DFT results

According to r²SCAN, Mn7Fe2O6 (C2/m) (on the lattice of Mn7Ga2O6) has a magnetic moment of 2.2 μB/atom.

According to LDA+U, Cs2NpI6 (cesium neptunium iodide) (Fm-3m) has a magnetic moment of 0.4 μB/atom.

At the BLYP level, Cu2CrGeSe4 (I-42m) (+3% biaxial strain in the (001) plane) shows a magnetic moment of 0.5 μB/atom.

According to MVS, FeSn2 (I4/mcm) has a magnetic moment of 0.6 μB/atom.